Simulation summary

isolated neutral K–Hg atom pair, lowest electronic state found, classical scattering, repulsive part of the potential, vs. center-of-mass energy; scalar-relativistic CCSD(T) (remark: not checked against measurements); momentum-transfer cross section (at 100 eV) 4.70 Å²; momentum-transfer cross section (at 300 eV) 2.85 Å²; momentum-transfer cross section (at 1000 eV) 1.55 Å²
isolated neutral Rb–La atom pair, lowest electronic state found, classical scattering, repulsive part of the potential, vs. center-of-mass energy; scalar-relativistic ωB97M-V (remark: not checked against measurements); momentum-transfer cross section (at 100 eV) 5.93 Å²; momentum-transfer cross section (at 300 eV) 3.57 Å²; momentum-transfer cross section (at 1000 eV) 1.88 Å²; momentum-transfer cross section (at 3000 eV) 0.998 Å²
isolated neutral He–Ni atom pair, lowest electronic state found, classical scattering, repulsive part of the potential, vs. center-of-mass energy; scalar-relativistic MP2 (remark: not checked against measurements; less sure, as one determinant describes the pair poorly); momentum-transfer cross section (at 100 eV) 1.10 Å²; momentum-transfer cross section (at 300 eV) 0.545 Å²; momentum-transfer cross section (at 1000 eV) 0.222 Å²; momentum-transfer cross section (at 3000 eV) 0.0792 Å²
an isolated pair of neutral Ag and Au atoms, lowest electronic state found, classical scattering by the repulsive part of the potential, by centre-of-mass energy; scalar-relativistic Hartree-Fock (remark: not checked against measurements); momentum-transfer cross section (at 100 eV) 5.71 Å²; momentum-transfer cross section (at 300 eV) 3.68 Å²; momentum-transfer cross section (at 1000 eV) 2.11 Å²; momentum-transfer cross section (at 3000 eV) 1.19 Å²
isolated neutral H–B atom pair, lowest electronic state found, classical scattering, repulsive part of the potential, vs. center-of-mass energy; scalar-relativistic CCSD(T) (remark: not checked against measurements); momentum-transfer cross section (at 100 eV) 0.351 Å²; momentum-transfer cross section (at 300 eV) 0.108 Å²; momentum-transfer cross section (at 1000 eV) 0.0223 Å²
an isolated pair of neutral Ti and Sb atoms, lowest electronic state found, classical scattering by the repulsive part of the potential, by centre-of-mass energy; scalar-relativistic CCSD(T) (remark: not checked against measurements; less sure, as one determinant describes the pair poorly); momentum-transfer cross section (at 100 eV) 4.70 Å²; momentum-transfer cross section (at 300 eV) 2.84 Å²; momentum-transfer cross section (at 1000 eV) 1.45 Å²; momentum-transfer cross section (at 3000 eV) 0.743 Å²
isolated neutral Y–Re atom pair, lowest electronic state found, classical scattering, repulsive part of the potential, vs. center-of-mass energy; scalar-relativistic PBE0 (remark: not checked against measurements); momentum-transfer cross section (at 100 eV) 4.80 Å²; momentum-transfer cross section (at 300 eV) 3.22 Å²; momentum-transfer cross section (at 1000 eV) 1.88 Å²; momentum-transfer cross section (at 3000 eV) 1.04 Å²
isolated neutral Sc–Bi atom pair, lowest electronic state found, classical scattering, repulsive part of the potential, vs. center-of-mass energy; scalar-relativistic MP2 (remark: not checked against measurements); momentum-transfer cross section (at 100 eV) 5.16 Å²; momentum-transfer cross section (at 300 eV) 3.11 Å²; momentum-transfer cross section (at 1000 eV) 1.65 Å²; momentum-transfer cross section (at 3000 eV) 0.864 Å²
an isolated pair of neutral Ga and I atoms, lowest electronic state found, classical scattering by the repulsive part of the potential, by centre-of-mass energy; scalar-relativistic LDA (remark: not checked against measurements); momentum-transfer cross section (at 100 eV) 4.62 Å²; momentum-transfer cross section (at 300 eV) 2.93 Å²; momentum-transfer cross section (at 1000 eV) 1.65 Å²; momentum-transfer cross section (at 3000 eV) 0.863 Å²
isolated neutral As–Ru atom pair, lowest electronic state found, classical scattering, repulsive part of the potential, vs. center-of-mass energy; scalar-relativistic MP2 (remark: not checked against measurements; far from CCSD(T), as second order isn't enough); momentum-transfer cross section (at 100 eV) 4.34 Å²; momentum-transfer cross section (at 300 eV) 2.82 Å²; momentum-transfer cross section (at 1000 eV) 1.52 Å²; momentum-transfer cross section (at 3000 eV) 0.816 Å²
an isolated pair of neutral F and Rh atoms, lowest electronic state found, classical scattering by the repulsive part of the potential, by centre-of-mass energy; scalar-relativistic MP2 (remark: not checked against measurements); momentum-transfer cross section (at 100 eV) 2.76 Å²; momentum-transfer cross section (at 300 eV) 1.67 Å²; momentum-transfer cross section (at 1000 eV) 0.868 Å²; momentum-transfer cross section (at 3000 eV) 0.404 Å²
isolated neutral C–Hg atom pair, lowest electronic state found, classical scattering, repulsive part of the potential, vs. center-of-mass energy; scalar-relativistic ωB97M-V (remark: not checked against measurements); momentum-transfer cross section (at 100 eV) 2.84 Å²; momentum-transfer cross section (at 300 eV) 1.69 Å²; momentum-transfer cross section (at 1000 eV) 0.856 Å²; momentum-transfer cross section (at 3000 eV) 0.397 Å²
isolated neutral Cl–Bi atom pair, lowest electronic state found, classical scattering, repulsive part of the potential, vs. center-of-mass energy; scalar-relativistic ωB97M-V (remark: not checked against measurements); momentum-transfer cross section (at 100 eV) 4.84 Å²; momentum-transfer cross section (at 300 eV) 2.93 Å²; momentum-transfer cross section (at 1000 eV) 1.55 Å²; momentum-transfer cross section (at 3000 eV) 0.787 Å²
isolated neutral Ni–Tc atom pair, lowest electronic state found, classical scattering, repulsive part of the potential, vs. center-of-mass energy; scalar-relativistic ωB97M-V (remark: not checked against measurements); momentum-transfer cross section (at 100 eV) 3.72 Å²; momentum-transfer cross section (at 300 eV) 2.40 Å²; momentum-transfer cross section (at 1000 eV) 1.37 Å²; momentum-transfer cross section (at 3000 eV) 0.745 Å²
an isolated pair of neutral Na and Mg atoms, lowest electronic state found, classical scattering by the repulsive part of the potential, by centre-of-mass energy; scalar-relativistic PBE0 (remark: not checked against measurements); momentum-transfer cross section (at 100 eV) 2.31 Å²; momentum-transfer cross section (at 300 eV) 1.26 Å²; momentum-transfer cross section (at 1000 eV) 0.498 Å²; momentum-transfer cross section (at 3000 eV) 0.199 Å²
isolated neutral F–Ga atom pair, lowest electronic state found, classical scattering, repulsive part of the potential, vs. center-of-mass energy; scalar-relativistic LDA (remark: not checked against measurements); momentum-transfer cross section (at 100 eV) 2.46 Å²; momentum-transfer cross section (at 300 eV) 1.45 Å²; momentum-transfer cross section (at 1000 eV) 0.684 Å²; momentum-transfer cross section (at 3000 eV) 0.313 Å²